First-principles data

Q: What does r2SCAN+rVV10 give for RbZnInI4 in P21/m?
A: The Rb 4p orbital occupancy per atom is 6.0, the centroid of the occupied Rb 4p PDOS (E_VBM = 0) is -10.23 eV, the Zn 3d orbital occupancy per atom is 10, the centroid of the occupied Zn 3d PDOS (E_VBM = 0) is -6.29 eV, the In 5s orbital occupancy per atom is 2.0 and the centroid of the occupied In 5s PDOS (E_VBM = 0) is -2.46 eV.

Q: What does r2SCAN give for tetragonal Hf₅NbSi₄ in #83?
A: The Hf 5d orbital occupancy per atom is 3.2, the band center ε_5d − EF of occupied Hf states is -2.15 eV, the Nb 4d orbital occupancy per atom is 4.3, the band center ε_4d − EF of occupied Nb states is -1.68 eV, the Si 3p orbital occupancy per atom is 2.9 and the band center ε_3p − EF of occupied Si states is -3.36 eV.

Q: What does r2SCAN+rVV10 give for LaInGeSe4 in P21?
A: The Ge 4s orbital occupancy per atom is 1.3, the centroid of the occupied Ge 4s PDOS (E_VBM = 0) is -9.69 eV, the Ge 4p orbital occupancy per atom is 2.3, the Se 4p orbital occupancy per atom is 4.5 and the centroid of the occupied Se 4p PDOS (E_VBM = 0) is -2.43 eV.

Task: estimate the r2SCAN result for orthorhombic Mg₆ZrBi in #38.
Answer: Zr 4d orbital occupancy per atom 3.9, band center ε_4d − EF of occupied Zr states -1.38 eV, Bi 6s orbital occupancy per atom 1.8, band center ε_6s − EF of occupied Bi states -11.78 eV, Bi 6p orbital occupancy per atom 4.4 and band center ε_6p − EF of occupied Bi states -3.51 eV

Q: What does r2SCAN+rVV10 give for C10H17NO3S in P-1?
A: The C 2p orbital occupancy per atom is 3.0, the centroid of the occupied C 2p PDOS (E_VBM = 0) is -4.06 eV, the H 1s orbital occupancy per atom is 0.7, the centroid of the occupied H 1s PDOS (E_VBM = 0) is -5.03 eV, the O 2p orbital occupancy per atom is 4.9 and the centroid of the occupied O 2p PDOS (E_VBM = 0) is -2.60 eV.

Task: estimate the r2SCAN result for trigonal Mg₂RhAl₆ in #164.
Answer: Rh 4d orbital occupancy per atom 8.6, band center ε_4d − EF of occupied Rh states -3.07 eV, Al 3p orbital occupancy per atom 2.4 and band center ε_3p − EF of occupied Al states -3.76 eV

Q: What does r2SCAN give for Ba3WO5Cl2 in Cmcm?
A: The Ba 5p orbital occupancy per atom is 5.9, the centroid of the occupied Ba 5p PDOS (E_VBM = 0) is -10.62 eV, the W 5d orbital occupancy per atom is 3.1, the centroid of the occupied W 5d PDOS (E_VBM = 0) is -3.82 eV, the O 2p orbital occupancy per atom is 5.1 and the centroid of the occupied O 2p PDOS (E_VBM = 0) is -2.00 eV.

Q: What does r2SCAN+U give for K2Cu2TeO6 in C2/m?
A: The K 3p orbital occupancy per atom is 5.9, the centroid of the occupied K 3p PDOS (E_VBM = 0) is -12.30 eV, the Cu 3d orbital occupancy per atom is 9.2, the centroid of the occupied Cu 3d PDOS (E_VBM = 0) is -3.14 eV, the Te 5s orbital occupancy per atom is 0.7 and the centroid of the occupied Te 5s PDOS (E_VBM = 0) is -9.31 eV.